Computed values

* α-cristobalite SiO2 (101) with silanol number αOH = 4.9 nm⁻² (single silanols), O atom (in C3H9O4Si; bonded to C and Si; accepting an H bond from O) of the adsorbed product of the step O-SiHMe(OEt)* + O3 → O-SiMe(OEt)(OOOH)* (earlier: SiHMe(OEt)2 binds at O-H and loses OEt as EtOH), adsorbate coverage of 0.61 per nm²: HSE06 ΔSCF on r2SCAN+rVV10 geometries (remark: its lab check passed, but had no case like this; the product may have lower forms) EB(O 1s) (adsorbate-free surface E_vac = 0, calibrated to one experimental line) 538.24 eV, O 1s BE shift from the substrate signal 0.29 eV
* hydroxylated monoclinic HfO2(-111) with terminal and bridging OH densities of 2.3 and 2.3 nm⁻² respectively, band of the Mo-O stretch of O bonded to Hf and Mo (one mode per cell) at the reacting site after the step O-MoO2Cl* + H2O → O-MoO2(OH)* + HCl (earlier: MoO2Cl2 binds at O-H and loses Cl as HCl), cell covering 1.3 square nanometres: rev-vdW-DF2 (remark: such values missed their lab check in r2SCAN+rVV10; the product may have lower forms) harmonic vibrational wavenumber ν̃ 801 cm^-1